| Crystal | Space group | System | Method | Remark | Calculated E_gap [eV] | measured |
|---|---|---|---|---|---|---|
| BN (boron nitride) | Fmm2 | +1.2% biaxial strain parallel to (010) | GW (G0W0 from PBE) | - | 4.83 | unstrained BN (hexagonal (h-BN), P63/mmc): band gap = 5.8 eV (reflection) |
| Li₂HfWO₆ | R3 | [0001] axis strained by -4.5%, remaining dimensions unchanged | DFT (PBE) | - | 3.23 | - |
| ordered Hf₀.₂₅Zr₀.₇₅O₂ | P4̄2m | - | AM05 | - | 4.12 | - |
| ordered In₀.₅Ga₀.₅S | - | 2D sheet | HSE06@PBE | - | 2.57 | - |
| YInN₂ | P2₁/m | - | DFT (PBEsol) | - | 0.74 | - |
| TiBi₂S₆ | Fdd2 | +1.5% biaxial strain in (001), no Poisson relaxation | DFT-LDA | doubtful: it relaxed to a cell whose proportions differ from the given one's by over 8% | 0.67 | - |
| Ba₂YCu₃O₈ | P4/mmm | 8 GPa | DFT (PBEsol) | - | 0.00 | - |
| In8O8STe3 | P4/mmm | - | DFT (PBE) | - | 0.00 | - |
| NaAuF₄ (sodium tetrafluoroaurate) | I4/mcm | +2% biaxial strain parallel to (110) | PBE0@PBE | - | 4.88 | - |
| InGa3Te4 | P3m1 | on the lattice of InGa3Se4 | r2SCAN+D3(BJ) | - | 0.23 | - |
| MgCu₂SnTe₄ | I4̄ | -1.5% uniaxial deformation along [001] | DFT (PBEsol) | - | 0.00 | - |
| In₄NPAs₂ | R3m | -3% uniaxial deformation along [0001] | DFT (PBE) | - | 0.00 | - |
| TaRu3 | Pm-3m | - | WC | - | 0.00 | - |
| AlInO₃ | R3c | -1.5% uniaxial deformation along [112̄0] | PBE+D3 | - | 2.70 | - |
| Mg₂SnGeN₄ | Pc | +1% uniaxial deformation along [001] | HSE06@PBE | - | 2.98 | - |
| ScNi6AsP3 | P-6 | on the lattice of ScRh6AsP3 | DFT-LDA | - | 0.00 | - |
| Cu₂O (cuprous oxide) | Pn3̄m | +1.5% uniaxial deformation along [111] | HSEsol | - | 2.02 | unstrained Cu2O (cuprite, Pn-3m): band gap = 2.17 eV |
| La₂BiAlO₆ | P6̄m2 | - | RPBE | - | 2.50 | - |
| ordered Sc₀.₅Al₀.₅N | Cm | -1.5% biaxial strain in (010), no Poisson relaxation | DFT (PBE) | - | 3.25 | - |
| HfZrS4 | P-3m1 | - | HSE06 hybrid DFT | - | 1.52 | - |
| ScB₂N₃ | P6₃/mmc | at the lattice parameters of AlB₂N₃ | rev-vdW-DF2 | - | 0.00 | - |
| TiW | Pm3̄m | -0.5% biaxial strain parallel to (001) | DFT (PBE) | - | 0.00 | - |
| CsRbO | F4̄3m | -0.5% biaxial strain parallel to (001) | GW (G0W0 from PBEsol) | - | 2.75 | - |
| AuScO₂ | R3̄m | - | DFT (PBEsol) | - | 1.82 | - |